crystal, space group, functional, remark, result
TiMo3Se6Te2, Imm2, rev-vdW-DF2, -, enthalpy of formation -0.6 eV atom⁻¹
Au4Ga3Pb3, "P3m1, No. 156", PET-OMAD-S (machine-learned potential), without LO-TO splitting, ω_max(Γ) 163 cm-1
C6H6IP, P21/m, HSE06+D3, -, lattice parameter a 7.167 Å; length of lattice vector b 7.042 Å; c 7.833 Å; density 1.987 g cm⁻³; ⟨d_NN⟩ 1.247 Å; β (conventional cell) 93.99 degrees
scheelite-type lutetium vanadate, "I41/a, No. 88", r2SCAN, -, effective mass of electrons 2.25 mₑ